Simulation summary

compound & system & method & remark & result \\
\hline
clean (0001) surface of ruthenium & reaction SiMe2(NMe2)2 → C6H17N2Si* + H* (by C-H scission; SiMe2(NMe2)2 = bis(dimethylamino)dimethylsilane), cell footprint 1.01 nm², gas pressure set to 10 Pa & transition-state theory on rev-vdW-DF2//r²SCAN+rVV10 & this method missed its lab check on sticking probabilities; assumes that the H is carried off & log10 of the net rate per site in s⁻¹, ignoring competing reactions (150 °C) 4.3; log10 of the net rate per site in s⁻¹, ignoring competing reactions (250 °C) 4.3; log10 of the net rate per site in s⁻¹, ignoring competing reactions (350 °C) 4.2; log10 of the net rate per site in s⁻¹, ignoring competing reactions (450 °C) 4.2 \\
non-crystalline SiO$_{2}$ with 4.1 surface OH groups per square nanometer & reaction O-H* + MoCl5 → O-MoCl4* + HCl at a full inhibitor layer of CF3COOH (bound by CF3COOH + OH* → C2O2F3* + H2O; 3.4 per nm²), less one molecule per cell,, cell footprint 1.45 nm², gas pressure set to 10 Pa & transition-state theory on optB88-vdW//r²SCAN+rVV10 & not checked against measurements; one patch of a glass that a learned potential made; the slab has a lower form; with estimated vibrations & log10 of the net rate per site in s⁻¹, ignoring competing reactions (250 °C) -2.5; log10 of the net rate per site in s⁻¹, ignoring competing reactions (400 °C) -2.2; log10 of the net rate per site in s⁻¹, ignoring competing reactions (550 °C) -1.9 \\
clean (110) surface of tungsten & reaction [C5H7O2]* + Mo(cht)(CO)3 → [C5H7O2]Mo(cht)(CO)2* + CO (Mo(cht)(CO)3 = tricarbonyl(cycloheptatriene)molybdenum) at a full inhibitor layer of acetylacetone (enol) (bound by Hacac → C5H7O2* + ½ H2; 2.7 per nm²), cell footprint 1.48 nm², gas pressure set to 10 Pa & transition-state theory on r²SCAN+rVV10 & not checked against measurements; a spectator ligand has slipped on or left its metal; from a constrained structure, not a true saddle; the product can fall back, so it assumes a further step that takes 1 s; with estimated vibrations & log10 of the net rate per site in s⁻¹, ignoring competing reactions (150 °C) -24.8; log10 of the net rate per site in s⁻¹, ignoring competing reactions (250 °C) -20.7; log10 of the net rate per site in s⁻¹, ignoring competing reactions (350 °C) -17.8 \\
H-terminated Si$_{0.5}$Ge$_{0.5}$(100)-(2×1) (one H per dimer atom) & reaction Ge2H6 → GeH2(GeH3)* + H* (opening one of the surface's Si-Ge bonds), cell footprint 1.22 nm², gas pressure set to 10 Pa & transition-state theory on HSE06-D3(BJ)//r²SCAN+rVV10 & r2SCAN+rVV10 missed its lab check on sticking probabilities; one random arrangement of the alloy; with estimated vibrations & log10 of the net rate per site in s⁻¹, ignoring competing reactions (150 °C) -17.6; log10 of the net rate per site in s⁻¹, ignoring competing reactions (250 °C) -14.1; log10 of the net rate per site in s⁻¹, ignoring competing reactions (350 °C) -11.6; log10 of the net rate per site in s⁻¹, ignoring competing reactions (450 °C) -9.8 \\
a-Si$_{3}$N$_{4}$ surface bearing 4.3 NH$_{2}$ groups and 4.3 NH groups per nm² & reaction [C2H3O2]* + Ti(NMe2)4 → NMe2* + [C2H3O2]Ti(NMe2)3 (Ti(NMe2)4 = tetrakis(dimethylamido)titanium) at a full inhibitor layer of acetic acid (bound by AcOH + NH2* → C2H3O2* + NH3; 4.3 per nm²), less one molecule per cell,, cell footprint 1.16 nm², gas pressure set to 10 Pa & transition-state theory on optB88-vdW//r²SCAN+rVV10 & not checked against measurements; its edge-sharing tetrahedra may be unusually reactive; one patch of a glass that a learned potential made; the slab has a lower form; with estimated vibrations & log10 of the net rate per site in s⁻¹, ignoring competing reactions (150 °C) -25.3; log10 of the net rate per site in s⁻¹, ignoring competing reactions (250 °C) -21.2; log10 of the net rate per site in s⁻¹, ignoring competing reactions (350 °C) -18.4 \\
Cu$_{2}$O(100) with 5.6 bridging OH/nm² (model of native copper oxide) & reaction O-H* + MoCl5 → O-MoCl4* + HCl at a full inhibitor layer of acetylacetone (enol) (bound by Hacac + OH* → C5H7O2* + H2O; 2.8 per nm²), less one molecule per cell,, cell footprint 1.43 nm², gas pressure set to 10 Pa & transition-state theory on rev-vdW-DF2//r²SCAN+rVV10 & not checked against measurements; an unconfirmed saddle; with estimated vibrations & log10 of the net rate per site in s⁻¹, ignoring competing reactions (250 °C) 4.0; log10 of the net rate per site in s⁻¹, ignoring competing reactions (400 °C) 4.1; log10 of the net rate per site in s⁻¹, ignoring competing reactions (550 °C) 4.0 \\
non-crystalline Al$_{2}$O$_{3}$ with 7.2 surface OH groups per square nanometer & reaction [C5H7O2]* + Mo(CO)6 → [C5H7O2]Mo(CO)5* + CO at a full inhibitor layer of acetylacetone (enol) (bound by Hacac + OH* → C5H7O2* + H2O; 3.6 per nm²), cell footprint 1.11 nm², gas pressure set to 10 Pa & transition-state theory on r²SCAN+rVV10 & not checked against measurements; one patch of a glass that a learned potential made; the slab has a lower form; with estimated vibrations & log10 of the net rate per site in s⁻¹, ignoring competing reactions (150 °C) -9.7; log10 of the net rate per site in s⁻¹, ignoring competing reactions (250 °C) -7.8; log10 of the net rate per site in s⁻¹, ignoring competing reactions (350 °C) -6.5 \\
clean (110) surface of molybdenum & reaction [C4H9S]* + Mo(C6H6)2 → [C4H9S]Mo(C6H6)* + C6H6 at a full inhibitor layer of butanethiol (bound by BuSH → C4H9S* + ½ H2; 5.9 per nm²), cell footprint 1.54 nm², gas pressure set to 10 Pa & transition-state theory on rev-vdW-DF2//r²SCAN+rVV10 & not checked against measurements; a structure isn't fully relaxed; from a constrained structure, not a true saddle; the final products' energy is unknown; with estimated vibrations & log10 of the net rate per site in s⁻¹, ignoring competing reactions (150 °C) -79.1; log10 of the net rate per site in s⁻¹, ignoring competing reactions (250 °C) -64.1; log10 of the net rate per site in s⁻¹, ignoring competing reactions (350 °C) -53.9 \\
m-ZrO$_{2}$($\bar{1}$11) hydroxylated with 4.5 bridging OH nm⁻² & reaction C6H11O* + H2 → C6H12O + H* at a full inhibitor layer of 3-hexyne (bound by hexyne + H* → C6H11*; 3.0 per nm²), cell footprint 1.33 nm², gas pressure set to 10 Pa & transition-state theory on rev-vdW-DF2//r²SCAN+rVV10 & r2SCAN+rVV10 missed its lab check on layers' densities and losses; a higher saddle may lie on the way & log10 of the net rate per site in s⁻¹, ignoring competing reactions (150 °C) -14.7; log10 of the net rate per site in s⁻¹, ignoring competing reactions (250 °C) -10.6; log10 of the net rate per site in s⁻¹, ignoring competing reactions (350 °C) -8.4; log10 of the net rate per site in s⁻¹, ignoring competing reactions (450 °C) -7.0 \\
amorphous HfO2 with 6.7 OH per nm² & reaction C4H10O3P* + H* → C4H10 + HO3P* at a full inhibitor layer of butylphosphonic acid (bound by BuPO3H2 + OH* → PC4H10O3* + H2O; 3.3 per nm²), 1.19 nm² cell & transition-state theory on optB88-vdW//r²SCAN+rVV10 & r2SCAN+rVV10 missed its lab check on layers' densities and losses; one patch of a glass that a learned potential made; other bonds change too; the loss may only thin the layer; with estimated vibrations & log10 of the net rate per site in s⁻¹, ignoring competing reactions (150 °C) -25.0; log10 of the net rate per site in s⁻¹, ignoring competing reactions (250 °C) -17.6; log10 of the net rate per site in s⁻¹, ignoring competing reactions (350 °C) -12.6; log10 of the net rate per site in s⁻¹, ignoring competing reactions (450 °C) -8.9 \\
bare TiN(100) surface & reaction Ru(EtCp)(dmpd) → Ru(dmpd)* + EtCp* (Ru(EtCp)(dmpd) = (2,4-dimethylpentadienyl)(ethylcyclopentadienyl)ruthenium) at a full inhibitor layer of pyridine (bound by pyridine → C5H4N* + ½ H2; 4.5 per nm²), less one molecule per cell,, cell footprint 1.78 nm², gas pressure set to 10 Pa & transition-state theory on r²SCAN+rVV10 & not checked against measurements; from a constrained structure, not a true saddle; its electronic state is in doubt; the final products' energy is unknown; with estimated vibrations & log10 of the net rate per site in s⁻¹, ignoring competing reactions (150 °C) -67.6; log10 of the net rate per site in s⁻¹, ignoring competing reactions (250 °C) -55.0; log10 of the net rate per site in s⁻¹, ignoring competing reactions (350 °C) -46.3 \\
Si(100)-2×1:H, with a single H on every dimer atom & reaction Si-H* + PH2(tBu) → Si-PH(tBu)* + H2 (PH2(tBu) = (tert-butyl)phosphine), cell footprint 1.18 nm², gas pressure set to 10 Pa & transition-state theory on optB88-vdW//r²SCAN+rVV10 & r2SCAN+rVV10 missed its lab check on sticking probabilities; with estimated vibrations & log10 of the net rate per site in s⁻¹, ignoring competing reactions (150 °C) -17.5; log10 of the net rate per site in s⁻¹, ignoring competing reactions (250 °C) -14.2; log10 of the net rate per site in s⁻¹, ignoring competing reactions (350 °C) -11.9; log10 of the net rate per site in s⁻¹, ignoring competing reactions (450 °C) -10.2 \\
clean (111) surface of copper & reaction [C5HF6O2]* + Hf(NMe2)4 → NMe2* + [C5HF6O2]Hf(NMe2)3* (Hf(NMe2)4 = tetrakis(dimethylamido)hafnium) at a full inhibitor layer of hexafluoroacetylacetone (enol) (bound by Hhfac → C5HO2F6* + ½ H2; 2.7 per nm²), less one molecule per cell,, cell footprint 1.48 nm², gas pressure set to 10 Pa & transition-state theory on r²SCAN+rVV10 & not checked against measurements; the product can fall back, so it assumes a further step that takes 1 s; with estimated vibrations & log10 of the net rate per site in s⁻¹, ignoring competing reactions (150 °C) -4.8; log10 of the net rate per site in s⁻¹, ignoring competing reactions (250 °C) -7.4; log10 of the net rate per site in s⁻¹, ignoring competing reactions (350 °C) -9.1 \\
Ge(100)-(2×1), with one H on each dimer atom & reaction Ge-H* + SiH3Cl → Ge-Cl* + SiH4, 1.28 nm² cell, gas at 10 Pa & transition-state theory on r²SCAN+rVV10 & this method missed its lab check on sticking probabilities; a lower path may exist & log10 of the net rate per site in s⁻¹, ignoring competing reactions (150 °C) -14.8; log10 of the net rate per site in s⁻¹, ignoring competing reactions (250 °C) -11.6; log10 of the net rate per site in s⁻¹, ignoring competing reactions (350 °C) -9.5; log10 of the net rate per site in s⁻¹, ignoring competing reactions (450 °C) -7.9 \\
OH-terminated 4H-SiC(0001) (one OH per surface Si atom) & reaction Ru(tmm)(CO)3 → Ru(tmm)(CO)2* + CO (Ru(tmm)(CO)3 = tricarbonyl(trimethylenemethane)ruthenium), cell footprint 0.98 nm², gas pressure set to 10 Pa & transition-state theory on HSE06-D3(BJ)//r²SCAN+rVV10 & r2SCAN+rVV10 missed its lab check on sticking probabilities; a higher saddle may lie on the way; on the hexagonally stacked one of this polytype's two terraces & log10 of the net rate per site in s⁻¹, ignoring competing reactions (150 °C) -16.4; log10 of the net rate per site in s⁻¹, ignoring competing reactions (250 °C) -13.3; log10 of the net rate per site in s⁻¹, ignoring competing reactions (350 °C) -11.1; log10 of the net rate per site in s⁻¹, ignoring competing reactions (450 °C) -9.5 \\
NH$_{2}$/NH$_{3}$-terminated AlN(0001), with NH$_{2}$ on 3/4 and NH$_{3}$ on 1/4 of the topmost Al atoms & reaction Ru(cymene)(chd) → Ru(cymene)* + chd (Ru(cymene)(chd) = (1,3-cyclohexadiene)(p-cymene)ruthenium), cell footprint 1.00 nm², gas pressure set to 10 Pa & transition-state theory on HSE06-D3(BJ)//r²SCAN+rVV10 & r2SCAN+rVV10 missed its lab check on sticking probabilities; a lower path may exist; an upper limit; crowded by its periodic images; from a constrained structure, not a true saddle; its electronic state is in doubt; the polar slab has an unscreened field; with estimated vibrations & log10 of the net rate per site in s⁻¹, ignoring competing reactions (150 °C) -28.1; log10 of the net rate per site in s⁻¹, ignoring competing reactions (250 °C) -23.1; log10 of the net rate per site in s⁻¹, ignoring competing reactions (350 °C) -19.7; log10 of the net rate per site in s⁻¹, ignoring competing reactions (450 °C) -17.3 \\